Formula	Symmetry	System	Method	Remark	Lattice thermal conductivity at 300 K (1e17 defects/cm³) [W/(m K)]	Lattice thermal conductivity at 300 K (1e18 defects/cm³) [W/(m K)]	Lattice thermal conductivity at 300 K (1e19 defects/cm³) [W/(m K)]	Lattice thermal conductivity at 300 K (1e20 defects/cm³) [W/(m K)]
4H-carborundum	P63mc, no. 186	Sb(C), 4H phase, C h-site, charge q = 0, 1 unpaired spin, isotropic average	PBEsol (partly with r²SCAN force constants) + T-matrix and Boltzmann transport	the same calculation in r2SCAN missed its lab check; leaves out scattering by the defect's spin or reorientation; from a small supercell, whose images affect the defect strongly; sensitive to a small gap between the defect's levels	420	386	283	125